r2SCAN gives Se substituting for S in KNaS [Pnma] (1 in 8) an a-axis length of 7.821 angstrom, a b of 4.655 angstrom, a lattice constant c of 8.340 angstrom, a mean dopant-site bond length (CN = 9) of 3.151 angstrom and a volume change per atom of 1.491 %.
HSE06 gives monoclinic Pt₂Mg₃ [C2/m] a volume of 18 Å³/atom.
r2SCAN+rVV10 gives the neutral point defect V_Sc (site 1 of 2) in monoclinic YSc₃Al₂N₆ [C2/m] (supercell of 36 atoms) a theoretical widest DOS gap near the Fermi level E_F of 1.323 eV and a theoretical energy separation between the highest filled and lowest empty states of 0.000 eV.
r2SCAN gives the point defect Sn_Sb (next to 1 Au, 2 Pt and 1 Sb) in rhombohedral Pt₃AuSb₈ [R-3] (1-in-16 replacement) a substitutional energy of -0.1 eV.
PBEsol predicts that the tetragonal Mg₂STe (110) surface [I-42d] (8.6 Å thick film) has a conduction band minimum below the vacuum level of 3.3 eV.
HSE06 gives Pb6Te3SeBr4 [P1] (remark: doubtful: it includes the strain energy of another functional's geometry) an enthalpy of mixing ΔH_mix from the C2/m end members Pb₃Te₂Br₂ and Pb₃Se₂Br₂ of 4.000 meV/atom.
MACE-MPA-0+D3(BJ) (machine-learned potential) predicts that trigonal MgCd₂HgTe₄ [P3m1] (remark: without LO-TO splitting) has a highest Γ-point phonon frequency of 245 cm-1.
EAM (force field) predicts that ZrAuCu3Ni [R3m] has a Hill shear modulus of 51.82 GPa, an isotropic Young's modulus in the Voigt–Reuss–Hill (VRH) scheme of 139.3 GPa, a Γ-point frequency of the computational cell's topmost phonon branch of 366.0 cm-1, an enthalpy of mixing ΔH_mix from the F-43m end members ZrAuCu₄ and ZrAuNi₄ of 6.540 meV/atom, a ν_VRH of 0.344 and a longitudinal wave velocity of the polycrystalline aggregate of 4.475 km s⁻¹.
HSE06 gives rhombohedral Ba₆Ru₂N₆O [R-3] (remark: doubtful) an E_form of -0.8 eV/atom.
HSE06 predicts that monoclinic Ti₄Ta₃NbC₈ [C2/m] has an E_form of -0.9 eV/atom.
PBEsol gives the point defect Ga_Sb in tetragonal Sc₄Ge₂Sb [I-42d] (1-in-4 replacement) a DOS near E_F (about ±0.4 eV) of 0.685 states/eV per atom.
PBEsol gives trigonal TiNi₂Si₆ [P-3m1] (remark: without LO-TO splitting) a highest Γ-point phonon frequency of 412 cm-1.
PBEsol gives BaNiGe2 [P21/m] an a-axis length of 4.557 angstrom, a b of 4.242 angstrom, a lattice constant c of 8.977 angstrom, a density ρ of 6.752 g cm⁻³, a mean NN distance of 2.626 angstrom and an average bond length from Ge to its 3 closest atoms of 2.502 angstrom.
HSE06 gives monoclinic Na₂ZrSe₃ [C2/m] a theoretical bandgap of 2.1 eV.
r2SCAN gives the monoclinic MgLa₂Y (100) surface [C2/m] (13.1 Å thick film) a specific surface energy of 0.8 J/m².
r2SCAN+rVV10 predicts that monoclinic PdSiS₃ [C2/m] has an average bond length from Pd to its 4 closest atoms of 2.334 angstrom.
r2SCAN predicts that tetragonal Na₅CuN₂ [I4/mmm] (remark: doubtful: the cell and its end members may not have kept one structure) has an enthalpy of mixing ΔH_mix from the Pm-3m end members Cu₃N and Na₃N of -100.4 meV/atom.
PBEsol gives orthorhombic Ca₂HfO₄ [Pbam] a bulk modulus of 134 GPa.
r2SCAN predicts that the point defect P_S in orthorhombic KHS [Cmcm] (1-in-8 replacement) has a substitutional energy of 2.7 eV.
HSE06 gives the point defect Si_Al in tetragonal Ti₂IrPtCu₂Al₂ [P-4m2] (1-in-8 replacement) a DOS near E_F (about ±0.4 eV) of 0.391 states/eV per atom.
HSE06 predicts that the point defect Mn_Cd (site 5 of 5) in monoclinic Cd₈Se₃Te₅ [Cm] (1-in-16 replacement) has a substitutional energy of -0.3 eV.
PBEsol predicts that monoclinic BaMnAs₂O₈ [C2/m] (remark: not the ground state) has an E_form of -1.8 eV/atom.
r2SCAN0 predicts that monoclinic Be₆Cd₂Zn₄Te₁₁Br [Cm] (middle dopant pair) has a theoretical energy separation between the highest filled and lowest empty states of 2.413 eV.
HSE12 predicts that tetragonal CaInAs [P4/nmm] has a DOS near E_F (about ±0.2 eV) of 0.211 states/eV per atom.